baddeleyite-type (P21/c) Hf0.5Zr0.5O2 with 3.12% of O sites left empty and no charge compensation of the vacancies, lattice-matched to the polar phase's (111) plane under 0% biaxial strain, own minimum-energy orientation, cation disorder from a single Hf16Zr16O62 SQS by DFT-PBEsol (remark: not checked against measurements; the monoclinic phase is strongly distorted) => energy relative to the polar Pca21 film 45.7 meV per formula unit
baddeleyite-type (P21/c) Hf0.5Zr0.5O2 with 1.56% of O sites left empty and no charge compensation of the vacancies, lattice-matched to the polar phase's (001) plane under +2% biaxial strain, own minimum-energy orientation, cation disorder from a single Hf16Zr16O63 SQS by HSE06 on r2SCAN+rVV10 geometries (remark: not checked against measurements) => energy relative to the polar Pca21 film -91.7 meV per formula unit
antipolar o-Hf0.5Zr0.5O2 (Pbca) with Ti substituted at 12.5% of the cation sites, lattice-matched to the polar phase's (001) plane under 0% biaxial strain, own minimum-energy orientation, cation disorder from a single Hf14Zr14Ti4O64 SQS by DFT (r2SCAN) (remark: not checked against measurements) => energy relative to the polar Pca21 film 0.5 meV per formula unit
monoclinic ZrO2, space group P21/c, with Ti substituted on 12.5% of the cation sublattice, lattice-matched to the polar phase's (001) plane under -2% biaxial strain, own minimum-energy orientation, cation disorder from a single Zr28Ti4O64 SQS by DFT-PBEsol (remark: not checked against measurements) => energy relative to the polar Pca21 film -50.0 meV per formula unit
HfO2 + 6.25 at.% Lu (cation basis), orthorhombic Pbca, antipolar, with 1.56% of O sites empty to balance the dopant charge, lattice-matched to the polar phase's (111) plane under +2% biaxial strain, own minimum-energy orientation, cation disorder from a single Hf30Lu2O63 SQS by DFT-PBEsol (remark: not checked against measurements) => energy relative to the polar Pca21 film -8.4 meV per formula unit
P42/nmc tetragonal HfO2:N (3.12% of anion sites) with charge-compensating V_O (1.56% of O sites), in-plane lattice fixed to that of the (001)-oriented polar phase under -2% biaxial strain, own lowest-energy orientation, Hf32O61N2 supercell by DFT-PBEsol (remark: the same calculation in r2SCAN+rVV10 missed its lab check; the tetragonal cell is distorted, and is tetragonal only on average) => energy relative to the polar Pca21 film 44.2 meV per formula unit
tetragonal (P42/nmc) HfO2 with Gd on 12.5% of the cation sites and compensating vacancies on 3.12% of the O sites, clamped to the polar phase's (001) plane at 0% biaxial strain, in its own lowest orientation, one quasi-random Hf28Gd4O62 cell by r2SCAN+rVV10 (remark: this method missed its lab check; the tetragonal cell is distorted, and is tetragonal only on average) => energy relative to the polar Pca21 film 3.5 meV per formula unit
tetragonal (P42/nmc) phase of HfO2 doped with Mg on 6.25% of cation sites, with 3.12% of the O sites vacant for charge compensation, lattice-matched to the polar phase's (001) plane under -2% biaxial strain, own minimum-energy orientation, cation disorder from a single Hf30Mg2O62 SQS by DFT (r2SCAN) (remark: the same calculation in r2SCAN+rVV10 missed its lab check; the tetragonal cell is distorted, and is tetragonal only on average) => energy relative to the polar Pca21 film 7.3 meV per formula unit
undoped tetragonal ZrO2 (P42/nmc) with charge-uncompensated vacancies on 3.12% of O sites, in-plane lattice fixed to that of the (001)-oriented polar phase under 0% biaxial strain, own lowest-energy orientation, Zr32O62 supercell by DFT (r2SCAN) (remark: the same calculation in r2SCAN+rVV10 missed its lab check) => energy relative to the polar Pca21 film 27.5 meV per formula unit
antipolar Pbca-HfO2 with 3.12% O-site vacancies that are not charge-compensated, in-plane lattice fixed to that of the (111)-oriented polar phase under 0% biaxial strain, own lowest-energy orientation, Hf32O62 supercell by DFT-PBEsol (remark: not checked against measurements) => energy relative to the polar Pca21 film -17.5 meV per formula unit
Y-doped polar orthorhombic ZrO2 (Pca2₁) with Y on 12.5% of cation sites and charge-compensating vacancies on 3.12% of O sites, lattice-matched to the polar phase's (111) plane under +2% biaxial strain, own minimum-energy orientation, cation disorder from a single Zr28Y4O62 SQS by DFT-PBEsol (remark: not checked against measurements; the polar phase is strongly distorted; a more distorted form of the stress-free polar phase is lower; the best-oriented polar phase is strongly distorted) => energy relative to the polar Pca21 film 0.0 meV per formula unit
tetragonal (P42/nmc) phase of HfO2 doped with Sc on 6.25% of cation sites, with 1.56% of the O sites vacant for charge compensation, lattice-matched to the polar phase's (001) plane under -2% biaxial strain, own minimum-energy orientation, cation disorder from a single Hf30Sc2O63 SQS by HSE06 on r2SCAN+rVV10 geometries (remark: the same calculation in r2SCAN+rVV10 missed its lab check) => energy relative to the polar Pca21 film 45.5 meV per formula unit